Relaxed structures from a DFT study of interstitial O near the interface of orthorhombic Hf0.5Zr0.5O2(100) on amorphous SiO2

They can include metastable forms and reference structures, such as a clean host or a free molecule. Learned potentials proposed many of the starting structures, and made any amorphous part.

A periodic cell (Hf25O175Si37Zr25), relaxed in r2SCAN:
262
Lattice="11.3069 0 0 0.0483 11.343 0 0 0 25.8547" pbc="T T T"
O 9.699 7.997 0.016
O 11.188 10.277 0.035
O 6.727 1.087 0.17
O 2.9 6.017 0.158
O 4.978 7.652 0.239
O 9.309 1.894 0.294
O 0.361 6.788 0.321
O 7.288 8.861 0.272
O 4.889 4.129 0.398
O 2.438 10.913 0.395
Zr 9.123 4.13 0.95
Hf 1.117 4.976 0.936
Zr 2.421 1.837 0.98
Hf 3.574 9.305 1.055
Zr 11.302 8.616 1.199
Zr 4.657 5.845 1.309
Zr 6.837 10.71 1.28
Hf 10.468 0.621 1.44
Hf 5.915 2.793 1.363
Hf 8.242 7.408 1.407
O 8.802 10.757 1.747
O 4.258 1.615 1.794
O 10.931 3.696 1.82
O 6.611 6.203 1.858
O 1.876 8.454 1.868
O 7.691 3.336 2.429
O 2.031 3.423 2.443
O 5.318 10.101 2.405
O 0.936 1.102 2.468
O 8.908 5.619 2.585
O 9.916 7.942 2.567
O 6.489 1.037 2.749
O 3.198 5.599 2.659
O 4.17 7.925 2.654
O 11.042 10.248 2.688
O 0.703 6.14 2.934
O 5.287 4.057 3
O 7.488 8.688 2.97
O 3.013 10.747 3.042
O 9.788 1.636 3.111
Zr 4.601 0.531 3.631
Zr 0.26 2.874 3.623
Zr 2.426 7.348 3.618
Zr 7.067 5.135 3.655
Zr 9.27 9.717 3.726
Hf 7.951 1.833 4.021
Hf 3.427 4.1 4.023
Hf 10.312 6.318 4.016
Hf 5.651 8.609 3.962
Hf 1.259 10.901 3.988
O 3.491 2.01 4.46
O 10.329 4.256 4.514
O 5.82 6.55 4.462
O 1.236 8.81 4.492
O 8.089 11.12 4.526
O 0.504 1.304 5.038
O 5.064 10.356 5.036
O 7.292 3.575 5.061
O 2.75 5.835 5.126
O 9.568 8.112 5.06
O 1.674 3.579 5.234
O 8.47 5.849 5.22
O 6.174 1.316 5.333
O 3.936 8.106 5.253
O 10.711 10.405 5.274
O 4.682 4.274 5.715
O 0.182 6.542 5.72
O 6.958 8.832 5.673
O 2.468 11.104 5.723
O 9.163 2.036 5.761
Zr 2.302 1.826 6.294
Zr 9.103 4.105 6.305
Zr 4.571 6.372 6.283
Zr 0.069 8.654 6.275
Zr 6.851 10.913 6.293
Hf 10.366 0.656 6.615
Hf 8.12 7.449 6.592
Hf 3.65 9.703 6.612
Hf 5.854 2.901 6.664
Hf 1.361 5.159 6.662
O 6.429 6.249 7.097
O 1.925 8.58 7.122
O 4.133 1.76 7.187
O 10.946 3.998 7.166
O 8.679 10.858 7.17
O 0.822 1.154 7.61
O 9.887 7.98 7.646
O 7.618 3.459 7.721
O 3.142 5.681 7.701
O 5.4 10.261 7.665
O 8.776 5.715 7.848
O 11.033 10.243 7.829
O 1.987 3.417 7.941
O 4.278 8.007 7.851
O 6.526 1.184 7.978
O 0.743 6.29 8.345
O 7.505 8.588 8.323
O 9.76 1.782 8.427
O 5.229 3.976 8.421
O 3.058 10.838 8.379
Zr 6.93 5.254 8.916
Zr 2.497 7.473 8.878
Zr 9.208 9.771 8.892
Zr 4.741 0.671 8.972
Zr 0.168 2.919 8.963
Hf 10.201 6.456 9.186
Hf 1.211 10.861 9.152
Hf 3.411 4.08 9.346
Hf 5.69 8.742 9.287
Hf 7.926 1.963 9.35
O 1.19 8.8 9.646
O 5.673 6.642 9.665
O 10.293 4.391 9.829
O 3.523 2.006 9.999
O 8.275 11.314 9.966
O 0.613 1.247 10.124
O 9.593 8.191 10.238
O 2.702 5.864 10.257
O 5.145 10.496 10.265
O 7.286 3.737 10.409
O 8.396 6.017 10.411
O 10.701 10.419 10.365
O 3.867 8.25 10.522
O 6.175 1.485 10.624
O 1.587 3.58 10.634
O 7.02 8.995 10.932
O 4.641 4.349 11.043
O 11.293 6.586 11.026
O 2.244 10.877 11.126
O 9.15 2.251 11.152
Zr 4.425 6.458 11.437
Zr 2.17 1.59 11.527
Zr 9.025 4.322 11.51
Zr 0.127 8.709 11.453
Hf 9.999 0.461 11.668
Zr 6.74 10.997 11.69
Hf 8.229 7.612 11.839
Hf 1.222 5.309 11.857
Hf 5.867 3.071 12.081
O 6.359 6.487 12.129
O 1.823 8.271 12.293
Hf 3.339 9.561 12.337
O 10.85 4.036 12.54
O 0.261 1.531 12.625
O 8.472 11.152 12.592
O 3.002 5.857 12.842
O 9.874 8.243 12.894
O 10.988 10.382 12.942
O 3.466 1.017 12.982
O 8.723 5.863 13.016
O 6.082 1.308 13.14
O 5.167 10.426 13.109
O 7.38 3.869 13.19
O 4.571 7.843 13.152
O 1.903 3.315 13.276
Si 0.288 2.921 13.429
Si 6.061 7.351 13.543
O 7.267 8.373 13.533
O 4.532 3.464 13.575
Si 4.797 0.542 13.798
O 0.788 5.906 13.766
Si 10.322 9.352 14.018
Si 7.677 5.219 14.106
O 2.671 9.913 14.194
Si 2.261 6.171 14.33
Si 3.17 3.56 14.394
O 6.36 6.102 14.568
O 0.272 8.769 14.838
O 11.12 2.728 14.907
O 9.179 9.721 15.102
O 2.883 4.936 15.18
O 2.516 7.491 15.2
Si 1.846 8.972 15.202
O 4.771 0.692 15.425
O 2.916 2.416 15.514
O 8.461 5.005 15.489
O 0.408 0.317 15.978
Si 11.162 1.81 16.228
Si 4.154 1.866 16.393
O 10.756 5.098 16.434
O 9.302 7.433 16.375
O 9.619 1.629 16.645
O 5.187 3.126 16.574
Si 9.29 5.838 16.604
Si 9.133 9.038 16.586
O 1.755 9.562 16.73
Si 0.511 10.513 17.152
O 0.677 2.637 17.352
O 7.729 9.281 17.403
O 10.406 9.701 17.365
O 7.623 3.022 17.472
O 0.105 5.218 17.739
Si 6.147 3.531 17.816
O 3.697 1.447 17.901
Si 8.862 2.148 17.961
O 8.781 5.524 18.093
O 6.219 5.112 18.189
Si 0.04 3.695 18.391
O 0.691 0.031 18.512
O 8.343 0.856 18.756
O 9.905 3.067 18.813
Si 7.096 8.916 18.877
Si 7.477 5.791 18.999
O 5.64 2.688 19.099
O 7.43 7.377 19.183
O 5.49 8.99 19.196
Si 4.301 1.829 19.378
O 0.917 3.996 19.692
O 1.386 6.728 19.759
O 0.779 9.287 19.89
O 7.79 9.918 19.937
Si 0.39 10.837 19.999
O 4.694 0.464 20.123
Si 8.611 11.295 20.068
O 10.143 10.953 20.321
O 3.405 2.654 20.466
O 7.608 5.109 20.454
Si 1.302 5.304 20.541
O 3.183 8.574 20.511
Si 1.632 8.12 20.557
Si 4.782 8.721 20.65
O 1.111 0.34 21.127
O 2.777 5.1 21.134
O 5.223 4.337 21.231
O 8.084 0.827 21.31
O 5.361 7.393 21.378
Si 3.725 3.874 21.522
Si 4.746 0.118 21.711
Si 6.724 4.613 21.716
O 5.158 9.898 21.708
O 0.248 5.46 21.76
O 1.012 7.954 22.054
O 7.368 3.235 22.24
O 3.342 0.342 22.425
Si 7.311 1.641 22.428
O 5.799 1.074 22.484
Si 1.772 0.614 22.565
O 6.613 5.728 22.892
Si 0.47 6.64 22.853
Si 5.57 6.976 22.932
O 1.506 2.119 23.117
O 3.559 3.597 23.114
O 4.169 6.653 23.664
O 10.418 6.793 23.698
O 1.25 10.923 23.686
O 8.103 1.369 23.814
O 6.249 8.193 23.78
O 1.664 6.269 23.856
Si 2.589 2.814 24.154
Si 2.895 6.955 24.662
O 3.334 1.682 25.011
O 2.732 8.489 25.145
Si 7.931 1.913 25.297
Si 10.209 6.453 25.283
Si 5.914 8.679 25.266
Si 1.143 11.108 25.271
O 1.914 3.578 25.479
O 10.706 4.804 25.52
O 7.447 3.42 25.637
O 5.233 10.107 25.627
O 0.596 1.236 25.787
O 8.658 5.908 25.822

A periodic cell (Hf25O175Si37Zr25, charge -1, net moment 1 μB), relaxed in r2SCAN:
262
Lattice="11.3069 0 0 0.0483 11.343 0 0 0 25.8547" pbc="T T T"
O 11.191 10.321 0.037
O 2.865 6.038 0.124
O 6.73 1.097 0.166
O 4.951 7.686 0.226
O 9.303 1.898 0.292
O 0.345 6.797 0.297
O 7.272 8.86 0.259
O 4.89 4.144 0.411
O 2.438 10.952 0.364
Zr 2.438 1.871 0.949
Zr 9.124 4.136 0.933
Hf 1.101 4.979 0.906
Hf 3.552 9.338 1.036
Zr 11.304 8.637 1.161
Zr 4.644 5.88 1.267
Zr 6.844 10.718 1.266
Hf 10.482 0.634 1.439
Hf 5.921 2.8 1.361
Hf 8.245 7.416 1.393
O 8.807 10.753 1.744
O 4.27 1.619 1.796
O 10.925 3.708 1.822
O 6.599 6.215 1.85
O 1.867 8.467 1.87
O 7.703 3.343 2.425
O 2.037 3.443 2.448
O 5.336 10.11 2.401
O 0.947 1.112 2.485
O 9.931 7.948 2.545
O 8.907 5.632 2.582
O 3.234 5.61 2.656
O 4.169 7.949 2.654
O 11.053 10.253 2.688
O 6.505 1.042 2.751
O 0.719 6.149 2.939
O 5.308 4.032 3.024
O 7.5 8.683 2.973
O 3.024 10.748 3.031
O 9.797 1.643 3.118
Zr 4.612 0.533 3.621
Zr 0.279 2.877 3.616
Zr 7.07 5.136 3.646
Zr 2.431 7.351 3.607
Zr 9.284 9.715 3.717
Hf 7.964 1.836 4.021
Hf 3.444 4.103 4.016
Hf 10.324 6.321 4.007
Hf 5.66 8.611 3.955
Hf 1.27 10.91 3.986
O 3.505 2.01 4.463
O 10.343 4.262 4.517
O 5.832 6.55 4.467
O 1.261 8.814 4.503
O 8.111 11.12 4.529
O 0.52 1.308 5.045
O 5.083 10.356 5.032
O 7.313 3.579 5.067
O 2.77 5.837 5.125
O 9.591 8.11 5.054
O 1.693 3.58 5.24
O 8.483 5.851 5.224
O 6.197 1.317 5.342
O 3.96 8.105 5.268
O 10.731 10.403 5.279
O 4.698 4.271 5.727
O 0.199 6.538 5.724
O 6.98 8.828 5.677
O 2.492 11.102 5.724
O 9.18 2.035 5.771
Zr 2.324 1.825 6.294
Zr 9.126 4.105 6.304
Zr 4.591 6.367 6.287
Zr 0.094 8.649 6.275
Zr 6.873 10.908 6.292
Hf 10.385 0.653 6.619
Hf 8.141 7.445 6.594
Hf 3.67 9.699 6.617
Hf 5.879 2.901 6.669
Hf 1.384 5.156 6.665
O 6.448 6.248 7.115
O 1.945 8.577 7.14
O 4.159 1.755 7.191
O 10.97 3.991 7.172
O 8.699 10.848 7.18
O 0.845 1.146 7.607
O 9.91 7.973 7.65
O 7.644 3.454 7.734
O 3.164 5.678 7.707
O 5.423 10.254 7.661
O 11.056 10.235 7.842
O 8.8 5.71 7.856
O 4.297 8.002 7.877
O 6.555 1.179 7.991
O 2.016 3.411 7.95
O 7.531 8.582 8.336
O 9.786 1.767 8.441
O 5.258 3.97 8.436
O 0.77 6.282 8.357
O 3.084 10.833 8.39
Zr 6.961 5.241 8.929
Zr 2.525 7.455 8.9
Zr 9.237 9.759 8.9
Zr 4.771 0.665 8.972
Zr 0.2 2.903 8.967
Hf 10.229 6.445 9.196
Hf 1.239 10.838 9.159
Hf 5.72 8.725 9.302
Hf 7.953 1.951 9.369
Hf 3.442 4.064 9.368
O 5.712 6.63 9.698
O 1.217 8.781 9.667
O 10.324 4.375 9.835
O 3.552 1.99 10.002
O 8.301 11.296 9.985
O 0.67 1.23 10.113
O 9.623 8.178 10.249
O 2.744 5.848 10.278
O 5.189 10.488 10.255
O 7.323 3.727 10.434
O 8.43 6 10.424
O 10.731 10.407 10.389
O 6.208 1.483 10.648
O 1.62 3.568 10.645
O 3.911 8.233 10.571
O 11.323 6.565 11.04
O 7.039 8.965 10.957
O 4.68 4.319 11.069
O 9.183 2.224 11.17
O 2.271 10.84 11.152
Zr 2.206 1.564 11.531
Zr 9.067 4.302 11.524
Zr 4.47 6.431 11.475
Zr 0.149 8.691 11.478
Hf 10.008 0.426 11.702
Zr 6.757 10.98 11.696
Hf 1.249 5.287 11.879
Hf 8.254 7.578 11.859
Hf 5.933 3.071 12.135
O 6.403 6.39 12.179
O 1.844 8.234 12.312
Hf 3.354 9.525 12.372
O 10.893 4.001 12.537
O 0.301 1.491 12.609
O 8.476 11.13 12.619
O 3.021 5.831 12.863
O 9.907 8.2 12.903
O 3.489 0.979 12.989
O 8.806 5.826 13.032
O 10.976 10.347 12.991
O 5.193 10.392 13.109
O 6.099 1.283 13.156
O 4.636 7.759 13.222
O 1.926 3.283 13.284
O 7.48 3.826 13.265
Si 0.312 2.874 13.427
O 7.308 8.309 13.545
O 4.559 3.438 13.593
Si 6.131 7.252 13.599
Si 4.817 0.506 13.806
O 0.813 5.858 13.806
Si 10.34 9.283 14.065
Si 7.851 5.167 14.196
O 2.703 9.864 14.23
Si 3.191 3.517 14.408
Si 2.289 6.136 14.36
O 6.523 6.042 14.647
O 0.314 8.71 14.847
O 11.08 2.646 14.876
O 2.913 4.893 15.199
O 2.542 7.451 15.236
O 9.184 9.558 15.157
Si 1.87 8.938 15.255
O 4.776 0.642 15.429
O 2.902 2.35 15.49
O 8.721 4.973 15.54
O 0.427 0.24 16.019
Si 11.127 1.714 16.204
Si 4.126 1.804 16.394
O 9.528 7.331 16.518
O 9.568 1.534 16.578
O 5.123 3.089 16.569
Si 9.206 8.928 16.677
Si 9.45 5.739 16.795
O 1.777 9.522 16.776
O 10.848 4.978 17.11
O 0.613 2.61 17.284
Si 0.551 10.483 17.265
O 7.54 2.884 17.418
O 10.422 9.71 17.398
O 7.783 9.122 17.483
Si 6.101 3.464 17.809
O 3.671 1.369 17.887
Si 8.802 2.027 17.908
Si 11.14 3.737 18.141
O 6.16 5.043 18.179
O 8.677 5.507 18.178
O 0.736 0.062 18.574
O 8.382 0.723 18.735
O 9.798 3.015 18.718
Si 7.077 8.873 18.96
O 5.592 2.641 19.097
Si 7.363 5.74 19.053
O 5.467 9.049 19.234
O 7.283 7.315 19.298
Si 4.236 1.8 19.369
O 0.713 4.154 19.397
O 1.175 6.716 19.578
O 0.602 9.219 19.601
O 7.8 9.868 20.006
Si 0.475 10.833 20.099
Si 8.672 11.233 20.105
O 4.647 0.474 20.16
Si 1.472 8.121 20.345
O 3.073 8.397 20.259
O 3.3 2.681 20.361
Si 1.136 5.326 20.388
O 10.179 10.857 20.407
O 7.498 5.01 20.482
Si 4.61 8.709 20.599
O 0.734 1.062 21.035
O 2.612 5.09 20.972
O 5.069 4.385 21.183
O 8.097 0.863 21.269
O 1.665 10.618 21.256
Si 3.567 3.896 21.433
O 5.264 7.426 21.363
Si 4.587 0.126 21.749
Si 6.565 4.561 21.724
O 0.155 5.449 21.68
O 4.737 9.863 21.738
O 0.906 7.935 21.879
O 7.121 3.157 22.274
Si 1.63 0.658 22.413
O 3.279 0.713 22.433
Si 7.254 1.558 22.419
O 5.827 0.825 22.532
Si 0.409 6.654 22.745
O 6.497 5.712 22.875
Si 5.499 6.998 22.902
O 3.407 3.656 23.035
O 1.365 2.128 23.207
O 4.112 6.698 23.664
O 10.384 6.791 23.656
O 1.198 11.002 23.667
O 8.103 1.37 23.798
O 1.606 6.347 23.78
O 6.216 8.199 23.757
Si 2.511 2.819 24.107
Si 2.825 6.989 24.632
O 3.35 1.772 25.012
Si 10.199 6.467 25.245
O 2.678 8.514 25.157
Si 5.897 8.696 25.243
Si 1.133 11.168 25.234
Si 7.933 1.917 25.278
O 1.888 3.604 25.478
O 10.691 4.812 25.5
O 7.449 3.426 25.628
O 5.228 10.127 25.616
O 0.593 1.276 25.824
O 8.653 5.921 25.813
O 9.691 8.014 25.843

A periodic cell (Hf25O175Si37Zr25, charge -2), relaxed in r2SCAN:
262
Lattice="11.3069 0 0 0.0483 11.343 0 0 0 25.8547" pbc="T T T"
O 11.206 10.277 0.013
O 6.7 1.085 0.226
O 2.88 5.997 0.179
O 4.954 7.644 0.238
O 9.268 1.874 0.29
O 0.33 6.756 0.334
O 7.271 8.829 0.277
O 4.872 4.109 0.429
O 2.454 10.91 0.383
Zr 2.443 1.837 0.937
Zr 9.106 4.09 0.905
Hf 1.092 4.933 0.887
Hf 3.559 9.274 1.014
Zr 11.304 8.612 1.162
Zr 4.654 5.837 1.297
Zr 6.831 10.694 1.258
Hf 10.468 0.616 1.402
Hf 5.925 2.768 1.363
Hf 8.251 7.388 1.395
O 8.804 10.725 1.737
O 4.258 1.599 1.815
O 10.916 3.665 1.806
O 6.61 6.187 1.855
O 1.863 8.441 1.882
O 7.702 3.324 2.435
O 2.035 3.426 2.439
O 5.339 10.094 2.42
O 0.934 1.093 2.464
O 8.913 5.605 2.581
O 9.933 7.927 2.55
O 3.247 5.598 2.696
O 4.168 7.932 2.656
O 11.05 10.235 2.674
O 6.496 1.025 2.774
O 5.306 4.022 3.034
O 0.722 6.116 2.958
O 7.503 8.649 2.986
O 9.792 1.607 3.11
O 3.017 10.736 3.059
Zr 4.605 0.515 3.626
Zr 0.271 2.855 3.599
Zr 7.074 5.116 3.645
Zr 2.428 7.333 3.61
Zr 9.279 9.702 3.705
Hf 7.963 1.815 4.017
Hf 3.438 4.083 4.027
Hf 10.321 6.3 4.002
Hf 5.657 8.597 3.958
Hf 1.257 10.894 3.976
O 3.499 1.992 4.478
O 10.334 4.235 4.513
O 5.828 6.534 4.47
O 1.245 8.797 4.503
O 8.1 11.096 4.532
O 0.514 1.293 5.04
O 5.074 10.341 5.048
O 7.306 3.559 5.071
O 2.759 5.822 5.143
O 9.582 8.097 5.055
O 1.683 3.563 5.242
O 8.479 5.833 5.224
O 3.95 8.09 5.263
O 10.719 10.391 5.274
O 6.191 1.299 5.355
O 4.69 4.257 5.734
O 0.182 6.52 5.732
O 6.966 8.812 5.687
O 2.47 11.084 5.735
O 9.174 2.017 5.771
Zr 2.315 1.809 6.293
Zr 9.119 4.088 6.299
Zr 4.585 6.356 6.284
Zr 0.083 8.636 6.269
Zr 6.865 10.892 6.295
Hf 10.38 0.638 6.614
Hf 8.138 7.43 6.589
Hf 3.66 9.686 6.616
Hf 5.872 2.885 6.671
Hf 1.376 5.142 6.665
O 6.445 6.232 7.111
O 1.937 8.555 7.132
O 4.146 1.742 7.199
O 10.96 3.975 7.173
O 8.693 10.84 7.18
O 0.833 1.137 7.616
O 7.637 3.441 7.734
O 3.159 5.663 7.712
O 9.901 7.963 7.651
O 5.414 10.244 7.677
O 11.048 10.225 7.836
O 8.797 5.696 7.853
O 4.292 7.989 7.866
O 6.539 1.169 7.997
O 2.002 3.401 7.953
O 7.525 8.569 8.333
O 9.774 1.76 8.438
O 5.25 3.958 8.435
O 0.761 6.269 8.359
O 3.071 10.818 8.389
Zr 6.955 5.233 8.924
Zr 2.514 7.446 8.891
Zr 9.227 9.751 8.898
Zr 4.753 0.655 8.981
Zr 0.184 2.897 8.967
Hf 10.22 6.439 9.195
Hf 1.224 10.842 9.159
Hf 5.712 8.721 9.296
Hf 7.942 1.942 9.366
Hf 3.433 4.058 9.36
O 5.705 6.624 9.684
O 1.207 8.781 9.655
O 10.319 4.37 9.839
O 3.53 1.984 9.997
O 8.283 11.288 9.972
O 0.63 1.229 10.131
O 9.619 8.173 10.248
O 2.728 5.839 10.272
O 5.151 10.474 10.28
O 7.312 3.719 10.429
O 8.421 5.997 10.414
O 10.719 10.4 10.382
O 3.902 8.218 10.536
O 6.192 1.473 10.647
O 1.609 3.559 10.654
O 7.035 8.969 10.945
O 11.314 6.56 11.043
O 4.674 4.319 11.055
O 2.26 10.858 11.13
O 9.172 2.221 11.165
Zr 2.181 1.579 11.542
Zr 9.052 4.3 11.522
Zr 4.462 6.422 11.459
Zr 0.152 8.688 11.477
Hf 10.021 0.432 11.697
Zr 6.757 10.982 11.7
Hf 1.234 5.276 11.885
Hf 8.257 7.584 11.853
Hf 5.915 3.067 12.133
O 6.399 6.408 12.157
O 1.864 8.244 12.274
Hf 3.384 9.538 12.298
O 0.284 1.502 12.638
O 10.866 4.002 12.562
O 8.482 11.133 12.606
O 3.018 5.823 12.848
O 9.9 8.217 12.906
O 3.499 1.008 12.961
O 8.787 5.837 13.01
O 10.99 10.353 12.971
O 5.193 10.408 13.104
O 6.102 1.292 13.16
O 7.461 3.839 13.244
O 4.631 7.776 13.179
O 1.885 3.299 13.312
Si 0.271 2.877 13.477
O 7.301 8.326 13.533
O 4.534 3.454 13.573
Si 6.121 7.271 13.575
Si 4.809 0.52 13.807
O 0.814 5.883 13.799
Si 10.359 9.301 14.062
O 2.725 9.893 14.143
Si 7.826 5.181 14.175
Si 2.296 6.149 14.343
Si 3.176 3.531 14.41
O 6.495 6.055 14.62
O 0.356 8.717 14.797
O 10.985 2.644 14.91
O 2.91 4.913 15.195
O 2.589 7.477 15.18
Si 1.915 8.96 15.175
O 9.245 9.623 15.179
O 4.758 0.67 15.422
O 2.884 2.362 15.476
O 8.707 4.993 15.499
O 0.381 0.296 16.014
Si 11.043 1.749 16.278
Si 4.113 1.84 16.397
O 9.533 7.36 16.437
O 5.106 3.13 16.541
O 9.521 1.535 16.75
Si 9.269 8.957 16.695
O 1.869 9.581 16.672
Si 9.417 5.78 16.753
O 10.818 5.027 17.061
Si 0.63 10.5 17.191
O 0.566 2.657 17.325
O 7.533 3.067 17.405
O 10.577 9.621 17.388
O 7.88 9.177 17.516
Si 6.055 3.541 17.81
O 3.61 1.419 17.864
Si 8.71 2.151 18.03
Si 11.114 3.836 18.149
O 8.621 5.583 18.116
O 6.092 5.129 18.183
O 0.988 11.298 18.534
O 9.781 3.146 18.763
O 8.032 1.022 18.903
Si 7.33 5.81 19.037
Si 7.22 8.966 19.044
O 5.503 2.696 19.06
O 0.752 4.391 19.308
O 7.326 7.376 19.321
O 5.599 9.161 19.296
Si 4.175 1.81 19.368
O 1.373 6.949 19.704
O 10.075 11.244 19.87
O 8.058 9.875 20.043
Si 0.298 10.963 19.989
O 4.47 0.469 20.133
O 0.588 9.379 20.128
Si 8.398 0.168 20.293
O 3.245 2.715 20.372
O 7.493 5.045 20.436
Si 1.24 5.479 20.368
O 3.169 8.774 20.439
Si 1.638 8.287 20.599
Si 4.778 8.884 20.696
O 6.759 0.435 21.046
O 2.686 5.14 20.97
O 1.024 0.414 21.157
O 5.122 4.325 21.207
Si 3.606 3.906 21.433
O 5.232 7.461 21.379
O 8.819 1.144 21.561
O 0.221 5.557 21.638
Si 4.998 0.26 21.715
Si 6.642 4.509 21.71
O 5.127 9.958 21.833
O 1.183 7.938 22.135
O 7.314 3.173 22.221
Si 7.327 1.497 22.287
O 3.413 0.417 22.368
Si 1.858 0.602 22.514
O 5.681 1.292 22.812
O 6.522 5.696 22.842
Si 0.503 6.631 22.819
Si 5.515 6.963 22.884
O 3.402 3.704 23.044
O 1.484 2.066 23.161
O 4.129 6.652 23.675
O 10.444 6.786 23.677
O 1.337 10.89 23.666
O 8.021 1.252 23.832
O 6.242 8.131 23.782
O 1.624 6.171 23.887
Si 2.573 2.816 24.105
Si 2.853 6.908 24.655
O 3.372 1.748 25.017
Si 7.884 1.874 25.243
O 2.667 8.438 25.169
Si 5.906 8.65 25.245
Si 1.168 11.103 25.225
Si 10.201 6.438 25.252
O 1.888 3.565 25.464
O 10.684 4.777 25.49
O 7.424 3.393 25.644
O 5.225 10.077 25.631
O 0.609 1.221 25.781
O 8.653 5.896 25.809
O 9.692 7.987 25.847
